Crystal; Space group; Functional; Wavenumber of the most intense infrared band [cm⁻¹]; Band strength A of the most intense IR absorption [km/mol]; IR intensity summed over all modes [km/mol]; ωLO,max [cm⁻¹]
alpha-BaAlF5; -; r2SCAN; 547; 300; 2035; 734
BaZnSiO4; P63; r2SCAN; 896; 912; 4193; 989
Rb2CoI4; P21/m; r²SCAN+U+rVV10 and HSE06; 211; 60.0; 325; 220
Ba1 P3; P21/c; r²SCAN+rVV10 and r²SCAN; 106; 112; 586; 441